First-principles data

TaVN2 (P4/mmm) by LDA → magnetic moment 0.09 μB/atom
hexagonal cobalt aluminide (P-6m2, No. 187) by PBEsol → magnetic moment 0.29 μB/atom
rhombohedral AlCo2VO6 (R3, No. 146) by r²SCAN → magnetic moment 0.40 μB/atom
DyPtBi (F-43m) by PBE (remark: not the ground state) → magnetic moment 1.60 μB/atom
orthorhombic NiCoB (Fmmm, No. 69), under biaxial strain of -1.2% in the (100) plane by PBEsol → magnetic moment 0.17 μB/atom
trigonal NiPd (P-3m1, No. 164) by r²SCAN → magnetic moment 0.54 μB/atom
triclinic Co2Pb3Ge4O14 (P1, No. 1) by r²SCAN → magnetic moment 0.35 μB/atom
FePt3 (P4/mmm), +1.6% uniaxial strain along [001] by PBEsol → magnetic moment 0.00 μB/atom [measured: unstrained FePt3 (disordered, Fm-3m): saturation moment per atom 1 μB (disordered by plastic deformation, 24.9 at.% Fe)]
rhombohedral Cr3RhCa6O12 (R-3, No. 148) by PBE+U → magnetic moment 0.14 μB/atom
monoclinic Cr3Li2O7 (P21/m, No. 11) by r²SCAN → magnetic moment 0.50 μB/atom
Mn2AsBr (P3m1), at 2 GPa by rVV10 → magnetic moment 0.00 μB/atom
tetragonal NiCoHfSi2 (I-4m2, No. 119) by PBE → magnetic moment 0.13 μB/atom
tetrataenite (FeNi), under biaxial strain of +1.2% in the (001) plane by LDA → magnetic moment 1.55 μB/atom [measured: unstrained Fe0.5Ni0.5 (alloy, Fm-3m): saturation moment per atom 1.56 μB (single crystal, 300 K, disordered, volume magnetization)]
hexagonal ReTaW2S8 (P-6m2, No. 187) by r²SCAN+D3(BJ) → magnetic moment 0.05 μB/atom
MnS2 (Pa-3), on the lattice of MnSe2 by LDA → magnetic moment 0.39 μB/atom
HfTiCr2N4 (P2/m), on the lattice of HfTiV2N4 by PBEsol → magnetic moment 0.52 μB/atom
trigonal Sr2GeMnO6 (P-3m1, No. 164), 1.5 GPa by PBEsol (remark: not the ground state) → magnetic moment 0.30 μB/atom
cubic Cu4MoTi (F-43m, No. 216) by PBEsol → magnetic moment 0.08 μB/atom
tetragonal Ni3Co3FeMn (P4mm, No. 99) by WC → magnetic moment 1.26 μB/atom
CsMnCl3 (R-3m), +3% uniaxial strain along [1-100], other dimensions held by PBEsol (remark: not the ground state) → magnetic moment 1.00 μB/atom
CdCl2-type cobalt chloride, uniaxially strained by +0.8% along [11-20] by r²SCAN+rVV10 → magnetic moment 1.00 μB/atom
VHf2Se6, 2D sheet, -2.4% in-plane biaxial strain by WC → magnetic moment 0.13 μB/atom
VWS3Se (P3m1) by LDA → magnetic moment 0.00 μB/atom
Na8Ni5O10 (Cm) by PBE+U → magnetic moment 0.09 μB/atom